{"formula": "gas-phase reaction MoO2Cl2 + C6H5OH → MoO(OC6H5)(OH)Cl2", "case": "second reactant: a molecular model of a phenolic hydroxyl; surface modeled: an oxidised carbon mask, or a resist", "xc": "transition-state theory with Eckart tunneling on ωB97M-V//ωB97X-D3(BJ)", "remark": "not checked against measurements", "decadic logarithm of the fraction of reactive collisions in the infinite-pressure limit at 100 °C": -16.1, "decadic logarithm of the fraction of reactive collisions in the infinite-pressure limit at 200 °C": -14.1, "decadic logarithm of the fraction of reactive collisions in the infinite-pressure limit at 300 °C": -12.8, "decadic logarithm of the fraction of reactive collisions in the infinite-pressure limit at 400 °C": -11.9}
{"formula": "Si-doped Σ9 (114)[1-10] symmetric tilt grain boundary of fcc Rh", "case": "one segregated atom for every 1.23 nm² of boundary", "xc": "RPBE", "remark": "only its sign in r2SCAN was checked against measurements; the fracture surfaces are metastable", "Rice-Wang embrittlement energy per solute atom, signed negative for embrittlers and positive for cohesion enhancers, solute at its lowest-energy site on either fracture surface [eV]": -0.41}
{"formula": "Pd3In", "sg": "Pm-3m", "xc": "r²SCAN+SOC", "remark": "not checked against measurements", "electron-phonon interaction constant lambda": 0.255, "electron–phonon transport coupling parameter": 0.254, "logarithmically averaged phonon energy ħω_log [meV]": 9.77}
{"formula": "Σ3 (112)[1-10] symmetric tilt grain boundary (coherent twin) in bcc W", "xc": "PBEsol+SOC + Landauer transport", "remark": "the same calculation in r2SCAN missed its lab check", "RA product [fΩ m²]": 1.19, "mean reflection coefficient for electrons [%]": 48.2, "Landauer conductance per unit area [×10¹⁵ S/m²]": 0.4048}
{"formula": "OH-terminated α-cristobalite SiO2(101) with 4.9 single Si-OH groups per nm²", "case": "band of the O-H stretch of OH bonded to Si (2 modes per cell) at the reacting site before the step O-H* + RuCp2 → O-Ru(C5H5)* + CpH, 1.6 nm² surface cell", "xc": "r²SCAN+rVV10", "remark": "such values missed their lab check in r2SCAN+rVV10", "harmonic freq. (intensity-weighted avg.) [cm⁻¹]": 3773, "anharmonicity-corrected wavenumber (Morse model) [cm⁻¹]": 3582, "harmonic wavenumber ν̃ of the deuterated analogue (D instead of H) [cm⁻¹]": 2747}
{"formula": "diffusion of the Al vacancy along the coincidence interface of Al3Sc(111) with O-terminated α-quartz SiO2(0001)", "case": "coincidence-site match of 3:4 surface cells, θ = 30°, SiO2 strain 1.7%, 1.7%", "xc": "GGA-PBEsol", "remark": "the same calculation in r2SCAN missed its lab check; an idealized interface; a lower structure may exist", "ΔEm ([10-1]) [eV]": 1.57, "ΔEm ([-12-1]) [eV]": 1.57, "lowest activation energy for migration along the boundary minus that in the bulk [eV]": 0.58, "migration barrier in the easiest direction minus the bulk's, plus the segregation energy [eV]": -1.09}
{"formula": "freestanding (100)-oriented tetragonal HfO2 (P42/nmc) thin film with a thickness of 8 cation layers", "case": "indexed with a = 3.6 Å, b = 3.6 Å, c = 5.2 Å, clean slab biaxially strained by -1.5%", "xc": "r²SCAN+rVV10", "remark": "not checked against measurements; the film left that phase as it relaxed, and what it became depends on the search", "slab excess energy over the equally strained bulk, divided by the combined area of both faces [J/m2]": 1.647, "total energy minus that of the strain-free bulk P21/c structure [meV per cation]": 601.7, "absolute difference in E_vac between the top and bottom surfaces [eV]": 0.00}
{"formula": "180-degree domain wall on (11-20) in R3c-phase LiTaO3", "case": "Y wall, both axes perpendicular to the polar direction strained by -3%", "xc": "r²SCAN", "remark": "not checked against measurements", "domain wall energy density [mJ/m²]": 98, "energy barrier for domain-wall motion by one step, per unit area [mJ/m²]": 48.3, "polarization change across the domain wall [μC/cm2]": 137.3}
{"formula": "O vacancy decorated with 2 H atoms near the amorphous Al2O3/amorphous SiO2 interface", "case": "in the amorphous Al2O3, 0.6 Å away from interface 1", "xc": "HSE", "remark": "one site in one model; not checked against measurements", "energy required to remove 2 H as free atoms, with the charge staying at 0 [eV]": 4.91, "total energy gain from adding 2 free H atoms, with the Fermi level at the bottom of the conduction band of amorphous Al2O3 [eV]": 4.91}
{"formula": "zinc-blende GaAs", "sg": "F-43m", "case": "interstitial H, charge +1, no free-carrier scattering, 1e20 defects/cm³, 300 K, relaxation-time approximation", "xc": "PBEsol (partly with r²SCAN force constants) + T-matrix and Boltzmann transport", "remark": "the same calculation in r2SCAN missed its lab check on dopants that give free carriers; the defect's scattering is probably a little low; from a small supercell, whose images affect the defect strongly; rough, as an atom is too loosely held to be harmonic", "phonon frequency f_50 at 50% of the accumulated κph [THz]": 1.8, "MFP at the 50% point of the phonon thermal conductivity accumulation function [nm]": 98}
{"formula": "the aqueous equilibrium [Au(H2O)4]³⁺ + C3H4N2 ⇌ [Au(C3H4N2)(H2O)3]³⁺ + H2O", "case": "ligand, in any protonation state: pyrazole", "xc": "ωB97M-V/SMD//B3LYP-D4 with no outer waters", "remark": "this method missed its lab check; the method's mean absolute error on like measurements is 8.1 log units", "log K for binding at 25 °C": 15.8, "standard reaction free energy ΔG° at 25 °C [kJ mol⁻¹]": -90.3}
{"formula": "Al adatom on freestanding monolayer 1T-HfSe2", "xc": "r²SCAN+rVV10+SOC", "remark": "such values missed their lab check", "double donor level (2+/+) above Ev [eV]": -0.20, "double donor level (2+/+) below Ec [eV]": 0.98, "defect level ε(+2/+1) with respect to the vacuum level [eV]": -5.91}
{"formula": "a 2-atom W cluster on Si(100)-(2×1), with one H on each dimer atom", "case": "lowest form found, including any reaction with the surface", "xc": "HSE06+D3(BJ)//r²SCAN+rVV10", "remark": "the same calculation in r2SCAN+rVV10 missed its lab check; it reacts with the surface, and a lower structure may well be missing", "binding energy per atom relative to free atoms (positive = bound) [eV]": 5.15}
{"formula": "AlN(0001) with every outermost Al atom capped, 75% by NH2 and 25% by NH3", "case": "reaction N-H* + HfCp(NMe2)3 → N-Hf(NMe2)3* + CpH (HfCp(NMe2)3 = (cyclopentadienyl)tris(dimethylamido)hafnium), surface cell area 1.00 nm²", "xc": "r²SCAN+rVV10", "remark": "other bonds change too; the polar slab has an unscreened field", "newly formed Hf-N bond length in the product [Å]": 2.10}
{"formula": "crystalline silicon (Fd-3m) with 9.2×10²⁰ cm⁻³ of arsenic impurities occupying 1.85% of the lattice sites", "case": "regularly spaced neutral dopants, constrained to the pristine r2SCAN cell, no SO coupling", "xc": "TASK on r²SCAN geometries", "remark": "the same calculation in HSE06 missed its lab check", "computed shift in band-gap energy when the undoped host is given as many electrons, balanced by a uniform positive background charge [eV]": -0.021, "optical effective mass of the undoped host with the same number of electrons added in a jellium background [mₑ]": 0.352, "unscreened Drude plasma energy with the dopants replaced by jellium at the same free-electron density [eV]": 1.90}
{"formula": "elementary step NbCl5* + * → NbCl4* + Cl* on NbSi2(10-12) with Si termination", "xc": "RPBE//rev-vdW-DF2", "remark": "the surface itself rearranges; it probably has a faster way to split", "activation barrier relative to the adsorbed reactant [eV]": 0.33, "transition-state energy referenced to the vapor-phase reactant [eV]": -0.52}